1. m-hafnium oxide, Nb_Hf, charge 0, spin 1/2, about C1 symmetry, nucleus: O with 1 Nb at 2.00 Å and 2 Hf at 2.07 to 2.13 Å, 2.0 Å from the atom with the most spin: HSE06 isotropic ¹⁷O hyperfine coupling a 4.18 MHz, axial ¹⁷O hyperfine coupling b (A∥ = a + 2b) -3.68 MHz, net spin on the atom (in its Voronoi cell) 0.026 electrons, net s spin on the atom (in its PAW sphere) -0.001 electrons, net p spin on the atom (in its PAW sphere) 0.001 electrons
2. alpha-Al2O3 (space group R-3c), C on Al's site next to Mg on Al's site, charge +3, spin 3/2, about C1 symmetry: HSE06 (remark: the ground state is unsure) net spin on all the Al atoms -0.06 electrons, net spin on all the C atoms 0.00 electrons, net spin on all the Mg atoms 0.00 electrons, net spin on all the O atoms 3.06 electrons
3. Ni substitution at W paired with a neighbouring H adatom, free-standing 2D 2H-WS2: rev-vdW-DF2 (remark: not checked against measurements) binding energy (positive if they attract) (between neutral defects) 2.22 eV
4. cubic yttrium oxide (space group Ia-3), Ge_Y–Hf_Y, charge -1, spin 1/2, on the Y site with 6 O at a mean 2.28 Å and the Y site with 6 O at a mean 2.28 Å, about C1 symmetry, nucleus: Y with 6 O at 2.27 to 2.33 Å, 3.3 Å from the atom with the most spin: PBEsol on HSE06 geometries (remark: the isotropic part lacks core polarization) isotropic ⁸⁹Y hyperfine coupling a -3.02 MHz, axial ⁸⁹Y hyperfine coupling b (A∥ = a + 2b) -0.82 MHz